Within r²SCAN, N on O's site in Pt2O3Cl2 (space group I41) is found to have a room-temperature linewidth of the acceptor emission band of 0.40 eV and a Huang-Rhys factor of the defect of 5.9. Within r²SCAN, GaSb, doped with 10^18.83 cm⁻³ Be, grown at 400 °C with anion share 0.6 is found to have a log₁₀(p/cm⁻³) of 18.83, an acceptor ionization energy of 0.00997 eV and a dopant supersaturation of -0.431 eV. Within HSE, PdCs2I2Cl4 (space group I4/mmm) is found to have a calculated Eg^dir of 1.70 eV. Rh3Ni/Ru(0001) at −1.7% strain, 230 °C was studied in RPBE, where its d-band center εd equals -1.85 eV, its energy of the most favorable exchange with the second layer equals 0.50 eV and its E_ads(CO) equals -1.57 eV.